Computed values

Within r2SCAN+rVV10, monolayer penta-PdS2 (free-standing) containing Sn_S (remark: depends on the cell's size; not checked against measurements) is found to have a formation energy when neutral (from α-Sn and α-S) of 1.20 eV. Within HSE06 hybrid DFT, oxygen vacancy near the a-SiO2/a-InGaZnO4 interface (model 2) (3.2 Å into the amorphous InGaZnO4 from interface 1, at a site bonded to 2 Ga + 1 Zn) (remark: one site in one model; the glass itself may hold the carrier; a nearby site is lower; a lower state of another sort isn't counted; not converged with the cell's size; a lower structure may be missing; this method missed its lab check) is found to have an Et − Ev (+2/0), a-InGaZnO4 of 2.23 eV, a separation between the amorphous InGaZnO4 conduction-band edge and the +2/0 trap level, EC − Et of 0.39 eV, an Et − Ev (+2/0), a-SiO2 of 3.69 eV and a separation between the amorphous SiO2 conduction-band edge and the +2/0 trap level, EC − Et of 3.78 eV. An O atom (bonded to 3 In at 2.08 to 2.18 Å) in amorphous InGaZnO_x (In/Ga/Zn molar ratio 3/1/2) (defect-free, quenched sample 2) was studied in LAK on r2SCAN geometries (remark: such values missed their lab check; a learned potential made the glass), where its ¹⁷O quadrupole coupling C_Q (eQV_zz/h) equals 4.61 MHz. a stack of MoSe2, WSe2 and WSe2 (bottom to top) in AbA BcB AbA stacking (sites lettered from the bottom, anions in capitals, strained to a common lattice) was studied in rev-vdW-DF2 (remark: not checked against measurements), where its valence band maximum with respect to the top-surface vacuum level equals -5.112 eV and its CBM energy referenced to the top-surface vacuum level equals -4.047 eV.